Crystal & Case & Theory & Remark & Result \\
\hline
graphite(0001) & one impact of a neutral 14 eV Ar atom, incident at 45° from the normal, on a line that passes 1.90 Å from C at the top and 0.92 Å from C at the top, slab at 0 K & r²SCAN molecular dynamics & one trajectory, not a mean & kinetic energy of the retained atoms at the end of the 174 fs run 4.46 eV; change in potential energy ΔU at the end of the trajectory, t = 174 fs 2.20 eV; time-integrated power lost through damping to the surrounding solid at the end of the 174 fs trajectory 1.40 eV \\
bare W(110) slab & one impact of a neutral 15 eV Ar atom, 0° off normal, aimed 0.1 Å from the uppermost W, initial line of flight 0.10 Å from top W and 1.48 Å from W at depth 2.1 Å, T_sub = 0 K & r²SCAN molecular dynamics & one trajectory, not a mean & kinetic energy of the retained atoms at the end of the 169 fs run 3.02 eV; change in potential energy ΔU at the end of the trajectory, t = 169 fs 3.96 eV; time-integrated power lost through damping to the surrounding solid at the end of the 169 fs trajectory 0.07 eV \\
Si(100)-(2×1), with one Br on each dimer atom & one impact of a neutral 15 eV Ar atom, incident along the normal, on a line that passes 0.93 Å from Br 2.1 Å above the top and 0.70 Å from Si at the top, slab at 0 K & r²SCAN molecular dynamics & one trajectory, not a mean & kinetic energy of the retained atoms at the end of the 519 fs run 2.47 eV; change in potential energy ΔU at the end of the trajectory, t = 519 fs 6.23 eV; time-integrated power lost through damping to the surrounding solid at the end of the 519 fs trajectory 2.66 eV \\
bare Pt(111) slab & one impact of a neutral 6.8 eV Xe atom, approach at 30° from perpendicular, extrapolated incoming path passing two first-layer Pt atoms at 1.27 and 1.59 Å, target temperature 0 K & r²SCAN molecular dynamics & one trajectory, not a mean & kinetic energy of the retained atoms at the end of the 403 fs run 1.63 eV; change in potential energy ΔU at the end of the trajectory, t = 403 fs 1.40 eV; time-integrated power lost through damping to the surrounding solid at the end of the 403 fs trajectory 1.35 eV \\